| formula | case | theory | remark | result |
|---|---|---|---|---|
| amorphous InGaZnO4 of low density (5.24 g/cm³) | O atom (bonded to 1 In and 2 Ga at 1.84 to 2.14 Å), defect-free, quenched sample 7 | r2SCAN | such values missed their lab check; a learned potential made the glass | quadrupole coupling C_Q of ¹⁷O 5.22 MHz; field-gradient asymmetry η 0.61 |
| hydroxylated monoclinic HfO2(-111), with 2.3 terminal OH and 2.3 bridging OH per nm², then modified (OH replaced by Cl: 3.1 per nm²) | recoil ejection of Cl from the surface, 6.889 eV Cl recoil perpendicular to and away from the surface, site 0.28 Å below the outermost atom, 2 Cl–Hf surface bonds, cell area 1.31 nm², 0 K, one run | r²SCAN molecular dynamics | the fragment may still share charge with the slab where its flight was stopped | magnetic moment within the Cl's atomic spheres (at 8.75 fs) 0.00 μB; magnetic moment within the Cl's atomic spheres (at 17.75 fs) 0.00 μB; magnetic moment within the Cl's atomic spheres (at 28.25 fs) 0.00 μB; magnetic moment within the Cl's atomic spheres (at 38.75 fs) 0.00 μB; magnetic moment within the Cl's atomic spheres (at 52.25 fs) 0.00 μB; magnetic moment within the Cl's atomic spheres (at 65.75 fs) 0.00 μB |
| a-SiO2 with an OH site density of 4.1 sites/nm² | reaction O-H* + Ru(C6H6)(chd) → O-Ru(C6H6)(chd·H)* (Ru(C6H6)(chd) = (benzene)(1,3-cyclohexadiene)ruthenium) at a full inhibitor layer of bis(dimethylamino)dimethylsilane (bound by SiMe2(NMe2)2 + H* → SiC4H12N* + C2H7N; 2.1 per nm²), less one molecule per cell,, in-plane cell area 1.45 nm², pressure of the gas 10 Pa | transition-state theory on rev-vdW-DF2//r²SCAN+rVV10 | not checked against measurements; from a constrained structure, not a true saddle; one patch of a glass that a learned potential made; the product can fall back, so it assumes a further step that takes 1 s; the reference layer relaxed to a lower form; the slab has a lower form; with estimated vibrations | log10 of the net rate per site in s⁻¹, ignoring competing reactions (150 °C) -16.4; log10 of the net rate per site in s⁻¹, ignoring competing reactions (250 °C) -15.1; log10 of the net rate per site in s⁻¹, ignoring competing reactions (350 °C) -15.1 |
| reaction Ru(MeCp)2(g) + CH3CH(CH3)OH(g) → Ru(s) + CH3C(CH3)O(g) + 4 CH3CCH(g) | - | ωB97M-V with measured sublimation enthalpies | this method missed its lab check | reaction enthalpy at 298 K 6.57 eV |
| Si(100)-(2×1) slab fully Cl-capped at the dimers, one Cl per dimer atom | etch step (*Ge)(*Si)(*SiCl)SiCl + HCl(g) → (*Ge)(*Si)SiCl2 + *SiHCl (HCl breaking the Si-Si dimer bond; Ge in place of one of the site's Si neighbours), cell area 1.18 nm² | ωB97M-V//r²SCAN+rVV10 | r2SCAN+rVV10 missed its lab check on barriers; a lower path may exist | activation barrier (from the adsorbed state) 1.90 eV; transition-state energy (relative to the separated reactants) 1.75 eV; reverse barrier 1.97 eV; overall barrier (largest rise from any state to a later one) 1.90 eV |